Calculated properties

| crystal | system | method | remark | activation energy relative to the separately adsorbed reactants [eV] |
|---|---|---|---|---|
| reaction CH2C(O)CHC(C)O* + O* → CH2C(O)CC(C)O* + OH* on the Mo(321) surface | - | rev-vdW-DF2 | this method missed its lab check | 1.67 |
| reaction Ru(PhEt)(chd)* + O* → Ru(chd)* + cyclo[C(CH2CH3)(O)CHCHCHCHCH]* on Ru(0001) precovered with 7.5 O per nm² | 1.59 nm² cell, PhEt: ethylbenzene, chd: 1,3-cyclohexadiene | r²SCAN+rVV10//rev-vdW-DF2 | the same calculation in rev-vdW-DF2 missed its lab check on clean surfaces' barriers; only an estimate, as no saddle converged | 2.36 |
| surface reaction Me-amd(ads) + CH3CH2OH(ads) → HMe-amd(ads) + CH3CH2O(ads) on Rh(111) | HMe-amd: N,N'-dimethylacetamidine, Me-amd: N,N'-dimethylacetamidinate | optB88-vdW//rev-vdW-DF2 | the same calculation in rev-vdW-DF2 missed its lab check | 0.24 |